HSE06 ΔSCF on r2SCAN geometries gives a Zn atom (neighbours O at 1.97, 2.00 and 2.03 Å; H at 1.66 Å; nearest metal Zn at 2.80 Å; 1.66 Å from the defect) at interstitial H (charge -1; as H on metal; nearest metals Zn at 1.7 Å, Zn at 1.8 Å, Ga at 3.3 Å, In at 3.5 Å and In at 3.6 Å) in amorphous InGaZnO4 of low density (5.24 g/cm³) (remark: not checked against measurements; a learned potential made the glass; usually not the lowest form at this charge; includes a lasting rearrangement of the glass; without the cell's charged background, about 0.2 eV higher per unit of positive charge) a core-electron binding energy shift ΔCEBE of Zn 2p from the Zn mean in the defect-free film of 0.25 eV.